DFT results

Si (silicon), chromium interstitial defect adjacent to substitutional germanium (Cr_i–Ge_Si), charge +1, spin 5/2, about C2v symmetry; DD-PBE0 on HSE06 geometries; total chromium spin population 3.71 electrons; total germanium spin population 0.06 electrons; total silicon spin population 1.24 electrons
Si3N4/Al0.25Ga0.75N stack with interfaces on the polar Al0.25Ga0.75N faces, N atom (bonded to 3 Si at 1.68 to 1.71 Å; 3.6 Å into the amorphous Si3N4 from the interface at the N face (000-1) of Al0.25Ga0.75N) in a stack; r2SCAN ΔSCF on HSE06 geometries (remark: atoms' shifts narrowly missed their lab check; one small model of the interface; includes this model's interface dipole); N 1s binding energy shift relative to the average inside the Al0.25Ga0.75N layer -0.13 eV
isolated Ir adatom at the B-type step (triangular microfacet) on Rh(111); transition-state theory on r2SCAN+rVV10 with PBEsol's prefactor (remark: this method missed its lab check on barriers; the adatom is metastable, as it's lower once it enters or rearranges the surface; the slab's magnetism may be an artefact; the prefactor is assumed, and may be tenfold off; only a scale, as the barrier is under 3 kT); single-path rate of adatom descent at the step via atomic exchange at 25 °C 1.1e+11 s⁻¹; single-path rate of adatom descent at the step via atomic exchange at 100 °C 2e+11 s⁻¹; single-path rate of adatom descent at the step via atomic exchange at 250 °C 3.9e+11 s⁻¹; single-path rate of adatom descent at the step via atomic exchange at 400 °C 5.7e+11 s⁻¹
glassy Hf2Si2O5N2, reaction Si-O + H2O → Si-OH + H-O of one molecule with one Si-O bond, at one 1.62 Å bond picked for a low transition state and for a low product, with the attacked Si bonded to 3 O and 1 N, and the leaving O to 2 Si at an angle of 132° to the bond; transition-state theory on r2SCAN+rVV10 (remark: not checked against measurements; a learned potential made the glass; other bonds change too; includes the molecule's move from another atom, where it may react more easily; rough, as the saddle's unstable mode wasn't resolved; no tunnelling or back reaction); log10 prefactor (s⁻¹, incl. ZPE term, 25 °C) 13.3; log10 prefactor (s⁻¹, incl. ZPE term, 400 °C) 13.1; log10 prefactor (s⁻¹, incl. ZPE term, 900 °C) 13.0
OH-terminated amorphous Al2O3 (7.2 OH nm⁻²), dicarbonyl(methylcyclopentadienyl)(nitrosyl)molybdenum adsorbed on a full inhibitor layer of acetylacetone (enol) (bound by Hacac + OH* → C5H7O2* + H2O; 3.6 per nm²), 1.11 nm² cell, gas at 10 Pa; transition-state theory on optB88-vdW//r2SCAN+rVV10 (remark: not checked against measurements; one patch of a glass that a learned potential made; the slab has a lower form; with estimated vibrations); log₁₀ of the equilibrium fractional surface coverage of the undissociated molecule at 250 °C, reactions excluded -7.3
beta-silicon nitride [P6_3/m], silicon antisite on the nitrogen site adjacent to a silicon antisite on the nitrogen site (SiN–SiN), charge 0, on the N site with 3 Si at 1.73 Å, atom: Si with 4 N at 1.74 to 1.76 Å, 3.6 Å from the defect; r2SCAN ΔSCF (remark: such values missed their lab check; the frozen core may make Si's shifts 10 to 20% too large); Si 2p binding energy shift with respect to the pristine bulk 0.21 eV; Si 2p initial-state CLS vs. defect-free bulk 0.25 eV; ΔEB(Si 2p) due to final-state effects (vs. the pristine host) -0.04 eV
a-InGaZnO4 at a low density of 5.24 g/cm³, O atom (bonded to 2 Ga and 2 Zn; 3.72 Å from the defect) at interstitial H (charge +1; as a hydroxyl; nearest metals Ga at 2.4 Å, Zn at 2.4 Å, In at 3.1 Å, Ga at 3.3 Å and Ga at 3.3 Å); r2SCAN (remark: not checked against measurements; a learned potential made the glass; without the cell's charged background, about 0.2 eV higher per unit of positive charge; with the core hole its sign may differ); initial-state O 1s core-level shift (CLS) from the mean O binding energy in the defect-free film 0.56 eV; initial-state contribution to the O 1s binding energy shift, referenced to the same atom with no defect present -0.07 eV
H2O adsorbed on hydroxylated β-Ga2O3(010), with 5.8 terminal OH and 5.8 bridging OH per nm², coverage 0.73 per nm², intact; r2SCAN+rVV10; closest bonding distance of adsorbate O to surface Ga 2.07 angstrom; shortest H···O hydrogen-bond distance in O-H···O, adsorbate as donor 1.89 angstrom; maximum change in O–H bond length upon adsorption 0.019 angstrom
CH3* on Si-terminated CoSi2(111); detailed balance with unit sticking on optB88-vdW//rev-vdW-DF2 (remark: the same calculation in rev-vdW-DF2 missed its lab check on binding energies); log10(k_des/s⁻¹) at 200 °C -7.0; log10(k_des/s⁻¹) at 300 °C -3.0; log10(k_des/s⁻¹) at 400 °C -0.2
α-quartz SiO2(0001) with a geminal silanol density of 9.7 nm⁻², B atom (bonded to 3 F, and to O of the surface) of intact adsorbed BF3, coverage 0.70 per nm²; HSE06 ΔSCF on r2SCAN+rVV10 geometries (remark: not checked against measurements); B 1s binding energy shift relative to B bonded to 3 F in gas-phase BF3 -2.65 eV
anatase TiO2 with 2 Sc for Ti and 1 O vacancy in 8 formula units, lowest arrangement found, stress-free; LDA (remark: the same calculation in r2SCAN+rVV10 missed its lab check; the anatase cell is probably only metastable; the anatase cell is partly reconstructed; these methods wrongly put other TiO2 phases below rutile); total-energy difference (this phase minus rutile) -34.5 meV per formula unit
gas-phase reaction CH3CH2CCH → CH3CHCCH + H; ωB97M-V//PBE0-D3(BJ) (remark: not checked against measurements); reaction enthalpy at 298 K 366.8 kJ mol⁻¹
GaN (gallium(III) nitride), native nitrogen interstitial adjacent to a native nitrogen interstitial (N_i–N_i), charge +1, spin 1/2, about C1 symmetry, nucleus: Ga with 4 N at 1.85 to 2.01 Å and 2 Ga at 2.72 to 2.73 Å, 1.85 Å from the atom with the most spin; PBEsol on HSE06 geometries (remark: the sign means little, as η is near 1); CQ(⁶⁹Ga) 51.9 MHz
gaseous PtO3⁺, doublet, cation of: platinum trioxide; ωB97X-D3(BJ); harmonic vibrational frequency of mode 1 of 6 (ascending order) 211 1/cm; harmonic vibrational frequency of mode 2 of 6 (ascending order) 227 1/cm; harmonic vibrational frequency of mode 3 of 6 (ascending order) 263 1/cm; harmonic vibrational frequency of mode 4 of 6 (ascending order) 719 1/cm; harmonic vibrational frequency of mode 5 of 6 (ascending order) 800 1/cm; harmonic vibrational frequency of mode 6 of 6 (ascending order) 849 1/cm
a Se vacancy near the interface of amorphous HfO2 on monolayer WSe2, 1.6 Å into the monolayer WSe2 from interface 1; r2SCAN+rVV10 (remark: one site in one model; shallow levels aren't counted); most stable charge state for EF at the valence band maximum of monolayer WSe2 0.00 e; thermodynamically stable charge state q at EF = Ec of monolayer WSe2 -1 e
gaseous NiCl2(C2H4), name: dichloro(ethylene)nickel; PBE0-D3(BJ)//ωB97X-D3(BJ) (remark: the singlet is spin-contaminated, so the true gap may differ much); singlet–triplet splitting ΔEST (singlet minus triplet, no ZPE) 0.37 eV